Crystal, Case, Theory, Remark, 0 K thermochemical threshold energy [eV]
gas-phase dissociative ionization e⁻ + MoCpMe2 → MoCpMe + CH3⁺ + 2 e⁻, -, r2SCAN-D4//ωB97X-D3(BJ), not checked against measurements; a ground state's spin is unsure, 12.39
gas-phase reaction e + SnOBr2 → SnBr2 + O⁺ + 2e, -, CCSD(T)//ωB97X-D3(BJ), not checked against measurements, 16.00
the gas-phase dissociative electron attachment e⁻ + Nb(SH)5 → Nb(SH)4 + SH⁻, -, B2GP-PLYP-D3(BJ)//ωB97X-D3(BJ), not checked against measurements, 0.03
the gas-phase ion-pair formation e⁻ + PH(tBu) → PH⁻ + tBu⁺ + e⁻, -, B2GP-PLYP-D3(BJ)//ωB97X-D3(BJ), not checked against measurements, 8.34
gas-phase ion-pair formation e⁻ + GaMe(hfac) → Ga(hfac)⁻ + CH3⁺ + e⁻, hfac: hexafluoroacetylacetonato, ωB97M-V//ωB97X-D3(BJ), not checked against measurements, 9.29
gas-phase dissociative electron attachment e⁻ + Cu(thd) → Cu + thd⁻, "thd: 2,2,6,6-tetramethyl-3,5-heptanedionato", PBE0-D3(BJ)//ωB97X-D3(BJ), not checked against measurements, 0.50
gas-phase DEA reaction ZrCl2I + e⁻ → ZrClI⁻ + Cl, -, PBE0-D3(BJ)//ωB97X-D3(BJ), not checked against measurements; a ground state's spin is unsure, 3.84
the gas-phase dissociative ionization e⁻ + ZnHI → ZnI⁺ + H + 2 e⁻, -, PBE0-D3(BJ)//ωB97X-D3(BJ), not checked against measurements, 11.44
gas-phase dissociative electron attachment e⁻ + MoCp(NO) → Mo(NO) + Cp⁻, -, PBE0-D3(BJ)//ωB97X-D3(BJ), not checked against measurements; a ground state's spin is unsure, 1.77
gas-phase ion-pair formation e⁻ + n-C6H14 → CH3CH2CHCH2CH2CH3⁺ + H⁻ + e⁻, parent molecule: hexane, PBE0-D3(BJ)//ωB97X-D3(BJ), not checked against measurements, 10.35
gas-phase dissociative electron attachment e⁻ + SnMe3(GeH3) → SnMe3⁻ + GeH3, -, r2SCAN-D4//ωB97X-D3(BJ), not checked against measurements, 1.13
electron-induced dipolar dissociation of gaseous MgI(OH) into MgI⁺ and OH⁻, -, CCSD(T)//ωB97X-D3(BJ), not checked against measurements, 10.33
the gas-phase dissociative electron attachment e⁻ + Sn(vinyl)2 → Sn(vinyl)⁻ + C2H3, -, r2SCAN-D4//ωB97X-D3(BJ), not checked against measurements, 1.36
the gas-phase ion-pair formation e⁻ + InMe(NEt2) → In(NEt2)⁺ + CH3⁻ + e⁻, -, r2SCAN-D4//ωB97X-D3(BJ), not checked against measurements, 7.49
gas-phase dissociative electron attachment e⁻ + MoPhF5 → MoPhF4 + F⁻, -, r2SCAN-D4//ωB97X-D3(BJ), not checked against measurements, 0.17
gas-phase dissociative electron attachment e⁻ + SnCl3(StBu) → SnCl3⁻ + StBu, -, r2SCAN-D4//ωB97X-D3(BJ), not checked against measurements, -1.29
gas-phase ion-pair formation e⁻ + SH(OMe) → S(OMe)⁺ + H⁻ + e⁻, -, PBE0-D3(BJ)//ωB97X-D3(BJ), not checked against measurements, 11.41
the gas-phase dissociative ionization e⁻ + AsOF → AsF + O⁺ + 2 e⁻, -, ωB97M-V//ωB97X-D3(BJ), not checked against measurements, 19.25
gas-phase dissociative ionization e⁻ + Si2H5(NiPr2) → SiH3SiH2N(CH(CH3)2)CHCH3⁺ + CH3 + 2 e⁻, parent molecule: (diisopropylamino)disilane, B2GP-PLYP-D3(BJ)//ωB97X-D3(BJ), not checked against measurements, 8.31
gas-phase dissociative electron attachment e⁻ + Hf(NMe2)3(OMe) → Hf(NMe2)2(OMe) + NMe2⁻, -, PBE0-D3(BJ)//ωB97X-D3(BJ), not checked against measurements, 3.50
reaction SiH2Cl2(g) + e⁻ → SiHCl2⁺(g) + H⁻(g) + e⁻, -, CCSD(T)//ωB97X-D3(BJ), not checked against measurements, 10.97
gas-phase ion-pair formation e⁻ + Si(NMe2)2(OEt) → Si(NMe2)2⁺ + OEt⁻ + e⁻, -, ωB97M-V//ωB97X-D3(BJ), not checked against measurements, 8.73
gas-phase electron-impact dissociative ionization e + Mo(PF3)3 → Mo(PF3)2⁺ + PF3 + 2e, -, B2GP-PLYP-D3(BJ)//ωB97X-D3(BJ), not checked against measurements; a ground state's spin is unsure, 9.88
Sn⁻ production from gas-phase SnO by electron attachment with O atom loss, -, CCSD(T)//ωB97X-D3(BJ), not checked against measurements, 4.24
the gas-phase dissociative electron attachment e⁻ + As(SiMe3)Cl2 → AsCl2⁻ + SiMe3, -, CCSD(T)//ωB97X-D3(BJ), not checked against measurements; a ground state's spin is unsure, 0.97
the gas-phase dissociative ionization e⁻ + Ta(O)H → TaO + H⁺ + 2 e⁻, -, ωB97M-V//ωB97X-D3(BJ), not checked against measurements; a ground state's spin is unsure, 15.90
gas-phase DEA reaction PtO(OH) + e⁻ → Pt(OH)⁻ + O, -, r2SCAN-D4//ωB97X-D3(BJ), not checked against measurements, 3.09
gas-phase dissociative ionization e⁻ + SiMe3(NMe2) → SiMe3 + NMe2⁺ + 2 e⁻, -, CCSD(T)//ωB97X-D3(BJ), "not checked against measurements; a ground state's spin is unsure; the ion is taken intact, though it has a lower isomer", 13.07
gas-phase ion-pair formation e⁻ + Mg(OH)(OMe) → Mg(OH)⁺ + OCH3⁻ + e⁻, -, B2GP-PLYP-D3(BJ)//ωB97X-D3(BJ), not checked against measurements, 10.01
gas-phase DEA reaction C2F2 + e⁻ → C2F⁻ + F, parent molecule: difluoroacetylene, PBE0-D3(BJ)//ωB97X-D3(BJ), not checked against measurements, 2.33
gas-phase dissociative ionization e⁻ + Mg(NH2)(OiPr) → Mg(OiPr) + NH2⁺ + 2 e⁻, -, r2SCAN-D4//ωB97X-D3(BJ), not checked against measurements, 14.36
gas-phase ion-pair formation e⁻ + Te(SiMe3)Cl → TeCl⁻ + SiMe3⁺ + e⁻, -, r2SCAN-D4//ωB97X-D3(BJ), not checked against measurements, 6.76